{"compound": "HfOF2 (amorphous)", "system": "reaction Hf* + 4 F* + 2 HCOOH(g) → Hf vacancy + HfF2(HCOO)2(g) + 2 HF(g) at a top Hf atom (originally bonded to 6 F), cell area 1.39 nm²", "method": "ωB97M-V//r²SCAN+rVV10", "remark": "r2SCAN+rVV10 missed its lab check on which materials etch; one site of one small amorphous model", "overall reaction energy per removed atom [eV]": 3.28}
{"compound": "reaction HfCp2N* → HfCp2* + N* on Hf/N-terminated HfN(100)", "method": "harmonic transition-state theory on r²SCAN+rVV10//rev-vdW-DF2", "remark": "the same calculation in rev-vdW-DF2 missed its lab check on barriers; an adsorbate's ring lies on the surface, and has nearly left its metal; the barrier may be far too high, as the path may not begin at the reactant's lowest pose", "log10 of the forward rate coefficient in s⁻¹ at 200 °C": -18.8, "log10 of the forward rate coefficient in s⁻¹ at 300 °C": -13.4, "log10 of the forward rate coefficient in s⁻¹ at 400 °C": -9.5}
{"compound": "antiferrodistortive strontium titanium oxide", "system": "substitutional Hg on the Ti site, overall spin moment 0 μB when the defect charge is +2, 1 μB when it is +1", "method": "HISS", "remark": "one charge is never the lowest (negative U); depends on the cell's size; may include a distortion of the host itself", "configuration-coordinate difference ΔQ between the q = +2 and q = +1 equilibrium geometries [amu^½ Å]": 1.82, "maximum atomic displacement between charge states +2 and +1 [Å]": 0.15}
{"compound": "Ga_W substitutional defect in amorphous W4N", "system": "averaged over the different sites", "method": "DFT-r2SCAN", "remark": "not checked against measurements; a learned potential made the glass; sites were chosen for an easy hop of the host's atom", "defect-pair binding energy with a neighbouring V_W (positive: attractive, negative: repulsive) [eV]": 0.27}
{"compound": "hydroxylated monoclinic ZrO2(-111) surface (4.5 bridging OH/nm²)", "system": "C atom (in C9H17N2O3Zr; bonded to H, 2 C and Zr; one of 5 alike) of the adsorbed product of the step O-Zr(C5H5)(NMe2)2* + O3 → O-Zr(C5H5)(NMe2)(NMeCH2-OOOH)* (earlier: ZrCp(NMe2)3 binds at O-H and loses NMe2 as HNMe2), surface coverage 0.75 nm⁻²", "method": "r²SCAN on r²SCAN+rVV10 geometries", "remark": "the product may have lower forms", "net Bader charge of the carbon atom in the ground state [e]": -0.17, "atoms-in-molecules (AIM) charge on C with the core vacancy present and its charge counted [e]": -1.29, "ΔN_Bader of the adsorbate (core-hole state minus ground state, overestimates charge transfer)": 0.20, "spread of the C 1s initial-state shifts across like atoms (highest minus lowest) [eV]": 0.17}
{"compound": "Ni", "space_group": "Fm-3m", "system": "(465) surface, unreconstructed, vicinal to (111)", "method": "RPBE on rescaled PBEsol geometries", "remark": "not checked against measurements", "surface energy σ [J m-2]": 1.86, "measured": "Ni (Fm-3m): mean surface energy 1.94 J/m² (at melting point, in vacuum, zero creep)"}
{"compound": "gas-phase reaction Hf(OH)3Cl + H2O → Hf(OH)4 + HCl", "method": "transition-state theory with Eckart tunneling on ωB97M-V//ωB97X-D3(BJ)", "remark": "this method missed its lab check on rates", "log10 k_HPL at 100 °C (k in cm³/molecule/s)": -16.6, "log10 k_HPL at 200 °C (k in cm³/molecule/s)": -15.9, "log10 k_HPL at 300 °C (k in cm³/molecule/s)": -15.4, "log10 k_HPL at 400 °C (k in cm³/molecule/s)": -15.0}
{"compound": "rhenium (Re)", "space_group": "#194", "system": "freestanding 1.12-nm-thick (0001)-oriented thin film, 5-layer slab at 300 K, current in the [1-100] direction", "method": "DFT-r2SCAN", "remark": "not checked against measurements", "width-normalised ballistic conductance for a chemical potential shift of -0.2 eV [G₀/nm]": 16.7, "width-normalised ballistic conductance for a chemical potential shift of -0.1 eV [G₀/nm]": 17.7, "width-normalised ballistic conductance for a chemical potential shift of +0.1 eV [G₀/nm]": 18.2, "width-normalised ballistic conductance for a chemical potential shift of +0.2 eV [G₀/nm]": 18.4}